Calculated properties

gaseous GeOBr2, name: dibromooxogermanium by ωB97M-V//ωB97X-D3(BJ) → Br 4p share of the extra electron's orbital in the relaxed anion 31 %, Ge 4s share of the extra electron's orbital in the relaxed anion 24 %, O 2p share of the extra electron's orbital in the relaxed anion 24 %, Ge 4p share of the extra electron's orbital in the relaxed anion 17 %, share of the extra electron's orbital in the relaxed anion that lies outside the free atoms' occupied shells 5 %, root-mean-square radius of the extra electron's orbital in the relaxed anion 2.1 Å
InGaZnO4 quenched into the amorphous state at 3 K ps⁻¹, In atom (with a share of the trapped electrons; neighbours O at 2.09, 2.22, 2.32 and 2.33 Å; nearest metal Zn at 2.49 Å; 3.37 Å from the defect) at interstitial H (charge -1; as a hydroxyl; nearest metals Ga at 2.3 Å, Zn at 2.5 Å, Zn at 2.6 Å, In at 3.0 Å and Zn at 3.1 Å) by HSE06 ΔSCF on r2SCAN geometries (remark: not checked against measurements; a learned potential made the glass; it may ionize in a larger cell; metals trap two of the electrons, and in HSE06 such forms are almost never as stable as charge +1; without the cell's charged background, about 0.2 eV higher per unit of positive charge) → core-level In 3d binding-energy shift (relative to its element's mean in the defect-free film) -0.64 eV
amorphous oxide of Ga and Zn in the atomic ratio 1:1, O atom (bonded to 2 Ga; to 2 Ga and 1 Zn without the defect; 1.69 Å from the defect) at interstitial H (charge -1; as a hydroxyl; nearest metals Zn at 2.3 Å, Ga at 2.3 Å, Ga at 2.5 Å, Ga at 3.2 Å and Zn at 3.3 Å) by r²SCAN (remark: such values missed their lab check; a learned potential made the glass; it may ionize in a larger cell; metals trap two of the electrons, and in HSE06 such forms are almost never as stable as charge +1; includes a lasting rearrangement of the glass; the sign means little, as η is near 1) → quadrupole coupling C_Q of ¹⁷O -3.95 MHz, field-gradient asymmetry η 0.91
unmodified copper (100), ordered monolayer of the thiol C12H26S (R-SH → RS* + ½ H2, R = dodecyl), molecular coverage 4.51 nm⁻², 2 per periodic cell by rev-vdW-DF2 (remark: not checked against measurements) → work function of the uncoated surface 4.81 eV
gas-phase reaction Al(CH2CHCH2)Cl2 → Al(CH2CHCH)Cl + HCl by ωB97M(2)//PBE0-D3(BJ) (remark: not checked against measurements) → reaction enthalpy at 298 K 236.6 kJ/mol
amorphous Ga2O3, O atom (bonded to 3 Ga; 2.83 Å from the defect) at interstitial H (charge +1; as a hydroxyl; nearest metals Ga at 2.5 Å, Ga at 2.6 Å, Ga at 2.9 Å, Ga at 3.0 Å and Ga at 3.3 Å) by LAK on r2SCAN geometries (remark: such values missed their lab check; a learned potential made the glass) → quadrupole coupling C_Q of ¹⁷O 4.85 MHz
the gas-phase dissociative ionization e⁻ + AlMe(OiPr) → AlMe + OiPr⁺ (rearranged) + 2 e⁻ by PBE0-D3(BJ)//ωB97X-D3(BJ) (remark: not checked against measurements) → thermochemical threshold energy at 0 K 9.05 eV
amorphous SiO2 surface bearing 4.1 OH groups per nm², tricarbonyl(trimethylenemethane)ruthenium adsorbed on a full inhibitor layer of acetic acid (bound by AcOH + OH* → C2H3O2* + H2O; 3.4 per nm²), less one molecule per cell,, at a gas pressure of 10 Pa, in a 1.45 nm² simulation cell by transition-state theory on rev-vdW-DF2//r2SCAN+rVV10 (remark: not checked against measurements; one patch of a glass that a learned potential made; the slab has a lower form; with estimated vibrations) → log10 of the equilibrium fractional coverage by the intact molecule, ignoring reactions (250 °C) -9.4
asymmetric 35.4° grain boundary (1 -4 1)/(-11 -4 5) (Σ27) in fcc Ir by RPBE (remark: not checked against measurements) → grain boundary energy 1.81 J/m²
interstitially incorporated Al in amorphous HfO2, net charge +1, mean of the cells by r²SCAN (remark: not checked against measurements; a learned potential made the glass; charge or spin leaves the guest in some cells; may be too low, as a lower state was found; a lower path may be missing) → barrier to migrate 10 Å from its lowest site 3.76 eV
4H-SiC (P63mc), B on Si's site, on the 2b site with 4 C neighbours at a mean 1.89 Å by HSE06 (remark: not checked against measurements) → highest stable charge 0.00 e, lowest stable charge -1 e
the reaction Hf(NH3)CpCl2* → Hf(NH3)CpCl* + Cl* on Hf/N-terminated HfN(100) by RPBE//rev-vdW-DF2 (remark: the program warned about an electronic state) → activation barrier from the adsorbed reactant 0.36 eV
α-Al2O3 (R-3c), Ag on Al's site by DD-RSH-CAM (remark: less sure for a partly filled d or f shell; the host's gap may be too wide) → transition level above valence band (-1/-2) 4.81 eV, transition level below conduction band (-1/-2) 5.17 eV
the gas-phase dissociation GaMe2F → GaMe2 + F by ωB97M-V//ωB97X-D3(BJ) (remark: not checked against measurements) → bond dissociation energy at 0 K 5.81 eV
polar orthorhombic (Pca21) Hf0.5Zr0.5O2 with Ni on 6.25% of the cation sites and compensating vacancies on 3.12% of the O sites, stress-free, one quasi-random Hf15Zr15Ni2O62 cell, single domain, axis 1 the long one and 3 along the polarization as counted from fluorite by PBEsol (remark: not checked against measurements) → elastic constant C44 72 GPa, elastic constant C55 74 GPa, elastic constant C66 99 GPa
Cs3Cu8Se6 (C2/m), r2SCAN structure, axes b < c < a by LAK → product ρλ of resistivity and mean free path (constant mean free path, from the conductivity's mean over directions) 58.8 ×10⁻¹⁶ Ω m²
second activated complex in the rupture of the Si–N bond of Si(OH)3–N(SiH3)2 (a cluster mimicking silicon nitride) by H2F3⁻ in aqueous medium, 3 further explicit waters, etchant at 1 mol/L, associative path; at this point: H transfer by B3LYP-D4/C-PCM → Si-N distance (bond to the leaving group) 1.834 Å, magnitude of the imaginary frequency 477 cm-1
a regular Si-Si bond with added 2 F near the interface of SiO2 on Si(001) (model 2), 1.9 Å into the Si from interface 1 by HSE06 (remark: one site in one model; one charge is only metastable; the defect moves or rebonds away from this site; this method missed its lab check) → transition level above valence band of Si (+1/0) -2.93 eV
H-covered Al3Ti(110) surface with Al termination (atomic H adlayer), lateral cell area: 1.4 nm² by r2SCAN+rVV10//rev-vdW-DF2 (remark: not checked against measurements; the surface itself rearranges) → mean formation energy per adsorbate (23.6 per nm², against H2(g)) -0.10 eV
gaseous RhCp(C2H4)(CO), name: carbonyl(cyclopentadienyl)(ethylene)rhodium by r2SCAN-D4//ωB97X-D3(BJ) (remark: not checked against measurements) → vertical ionization energy 7.45 eV, adiabatic ionization energy 7.15 eV, adiabatic electron affinity 0.32 eV, anion vertical detachment energy 0.90 eV
gaseous RhF2Cl, name: chlorodifluororhodium by r2SCAN-D4//ωB97X-D3(BJ) (remark: not checked against measurements; a ground state's spin is unsure) → adiabatic electron affinity 3.26 eV, anion vertical detachment energy 3.51 eV
adlayer of MoCp on Mo/N-terminated β-Mo2N(001), lateral cell area: 1.62 nm² by r2SCAN+rVV10//rev-vdW-DF2 (remark: not checked against measurements) → mean formation energy per adsorbate (0.6 per nm², against Mo(s), CH4(g) and H2(g)) 5.63 eV, mean formation energy per adsorbate (1.9 per nm², against Mo(s), CH4(g) and H2(g)) 5.34 eV, mean formation energy per adsorbate (3.1 per nm², against Mo(s), CH4(g) and H2(g)) 5.37 eV, mean formation energy per adsorbate (3.7 per nm², against Mo(s), CH4(g) and H2(g)) 5.45 eV, mean formation energy per adsorbate (4.3 per nm², against Mo(s), CH4(g) and H2(g)) 5.73 eV, mean formation energy per adsorbate (4.9 per nm², against Mo(s), CH4(g) and H2(g)) 6.08 eV
hexagonal MoP (P-6m2), freestanding 4.93 nm (0001) film, 31 atomic planes, top and bottom surfaces terminated by molybdenum by r²SCAN (remark: not checked against measurements) → excess energy over the bulk crystal (0 K, surplus atoms referred to Mo metal) 0.122 eV/atom, excess energy per nominal surface area (0 K, surplus atoms referred to Mo metal) 3.33 J/m²
Al(CH3)F on the γ-TiAl(110) surface terminated by Al by optB88-vdW//rev-vdW-DF2 (remark: the same calculation in rev-vdW-DF2 missed its lab check) → formation energy (against Al(s), CH4(g), HF(g) and H2(g)) -2.24 eV